According to LDA, the Mo2W (010) surface (space group Fmmm, orthorhombic) (11.1 Å film) has a density of states within about 0.2 eV of the Fermi level of 0.778 states/eV per atom.
At the PBE level, ordered InP0.2As0.8 (space group R3m, rhombohedral) shows a calculated band gap of 0.00 eV.